Computed values

compound	space group	system	functional	remark	result
HfTeSCl2	Cm, #8	-	LDA	doubtful: it includes the strain energy of another functional's geometry	excess enthalpy over a mechanical mixture of C2/m HfS2Cl2 and C2/m HfTe2Cl2 1.661 meV per atom
Zr2TiSe3Te3	P3m1	As substituting for Se (site 3 of 3), 1 in 12	rVV10	-	substitution energy E_sub 1.59 eV
Mg3Y3PdGa2	P31m, #157	-	PBEsol	-	N(E) within ~0.4 eV of EF 0.736 states/eV per atom
TaCoGe	F-43m, #216	Ir_Co, 1 in 8	r2SCAN	-	cell parameter a 5.708 Å; mean dopant–neighbour distance over the 8 closest atoms 2.546 Å; relative change in volume per atom 2.388 %
Ti5Si3	P63/mcm	Ag substituting for Si, 1 in 12	PET-OMAD-S (machine-learned potential)	-	substitution energy E_sub 2.99 eV
ScPt2Zn2Ga2	R-3m	neutral Ga-on-Pt antisite, 28-atom cell, from the pure elements	HSE06	doubtful: it includes the strain energy of another functional's geometry	formation energy 1.50 eV
PdAg4Sn(010) surface	C2/m, #12	8.5 Å film	LDA (VWN)	doubtful: it includes the strain energy of another functional's geometry	E_surf 1.18 J/m2
Sc3Ru2Pt	P4/mmm, #123	-	r2SCAN	-	cell parameter a 3.232 Å; cell parameter along the c axis 9.579 Å; crystal density 8.832 g/cc; average nearest-neighbor distance 2.761 Å; shortest interatomic distance 2.733 Å
Zr2VN3	Immm	(010) surface, 8.9 Å film	PBEsol	-	E_surf 1.42 J/m2
Mn2ZnAl	P4/mmm, #123	-	r2SCAN	-	net spin moment 1.53 Bohr magnetons per atom
Mg2SnSiAs4	I-4, #82	-	HSE06	-	Debye temperature from elastic wave velocities 302.0 K
RbNdS2	R-3m, #166	-	PBEsol	-	maximum spin magnetic moment on a single atom 2.890 μ_B
Ti3MoCo2	P4/mmm, #123	-	PBEsol	-	atomic volume 13.5 Å^3/atom
HgZnTe2	I-42d, #122	-	PBEsol	-	atomic volume 30.9 Å^3/atom
Ca3MoO6	R-3, #148	-	HSE06+BSE	-	Eb^exc of the direct-exciton ground state 1.419 eV; energy of the lowest optically active exciton 3.264 eV; refractive index at λ = 589 nm from the Bethe–Salpeter equation 2.170
LiYbPb	P-6m2	-	SOGGA	-	N(E) within ~0.2 eV of EF 0.371 states/eV per atom